Calculated properties

When O8PtSSe (Cm) (-0.8% biaxial strain in the (010) plane) is calculated with r²SCAN+D3(BJ), the lowest zone-center optical phonon frequency (negative if imaginary) is 69.45 cm⁻¹.
We ran EAM (force field) on L12 Pd3Pt (-3% biaxial strain in the (001) plane) and found that its lowest zone-center optical phonon frequency (negative if imaginary) is 103.8 cm⁻¹.
When CPbSi4 (Imm2) (-3.6% uniaxial strain along [010], other dimensions held) is calculated with GGA-PBEsol, the lowest zone-center optical phonon frequency (negative if imaginary) is 50.79 cm⁻¹.
We ran SevenNet-0 (machine-learned potential) on Al2CuPdTi2 (C2/m) (on the lattice of Zr2CuPdAl2) and found that its lowest zone-center optical phonon frequency (negative if imaginary) is 52.22 cm⁻¹.
When AlNbO6Sr2 (Fm-3m) (-0.5% biaxial strain in the (110) plane) is calculated with r²SCAN, the lowest zone-center optical phonon frequency (negative if imaginary) is 26.65 cm⁻¹, the mean electronic dielectric constant ε_∞ is 4.238 and the directionally averaged long-wavelength refractive index is 2.059.
We ran LDA on TlScF6 (R-3) (at 10 GPa) and found that its lowest zone-center optical phonon frequency (negative if imaginary) is 19.23 cm⁻¹.
When stannite Cu2ZnSiTe4 (I-42m) (+2.4% biaxial strain in the (100) plane) is calculated with LDA, the lowest zone-center optical phonon frequency (negative if imaginary) is 48.98 cm⁻¹.
We ran GGA-PBEsol on Ti5W (R32) and found that its lowest zone-center optical phonon frequency (negative if imaginary) is 79.68 cm⁻¹.
When Y3Ru2In (P4/mmm) is calculated with PET-OMat-S (machine-learned potential), the lowest zone-center optical phonon frequency (negative if imaginary) is 61.63 cm⁻¹.
When Mo3NbSe8 (P-6m2) is calculated with HSE06+D3(BJ), the lowest zone-center optical phonon frequency (negative if imaginary) is 23.88 cm⁻¹.
When ordered FeAl1.5Ga0.5 (C2) (-0.5% biaxial strain in the (001) plane) is calculated with GGA-PBEsol, the lowest zone-center optical phonon frequency (negative if imaginary) is 114.7 cm⁻¹.
We ran HISS on MgS2Sc (R-3m) and found that its lowest zone-center optical phonon frequency (negative if imaginary) is 205.5 cm⁻¹.
When ordered In0.2Al0.8Sb0.6As0.4 (R3m) (on the lattice of GaAl4Sb3As2) is calculated with GGA-PBEsol, the lowest zone-center optical phonon frequency (negative if imaginary) is 33.26 cm⁻¹.
We ran r²SCAN on BaEuGe6Ir2 (Amm2) and found that its lowest zone-center optical phonon frequency (negative if imaginary) is 69.48 cm⁻¹.
We ran SevenNet-0 (machine-learned potential) on Cs2O2Zn (Ibam) and found that its lowest zone-center optical phonon frequency (negative if imaginary) is 43.04 cm⁻¹.
We ran GGA-PBEsol on LaAlTa2O8 (Cmmm) and found that its lowest zone-center optical phonon frequency (negative if imaginary) is -211.1 cm⁻¹, its mean electronic dielectric constant ε_∞ is 4.905 and its directionally averaged long-wavelength refractive index is 2.215.